First-principles data

| Crystal | Theory | Remark | Surface migration energy by the hopping mechanism, easiest direction [eV] |
|---|---|---|---|
| lone Co adatom on the Al-alloyed Cu(111) surface, with Al in 25% of top-layer sites | RPBE | not checked against measurements; the added element's arrangement is assumed | 0.073 |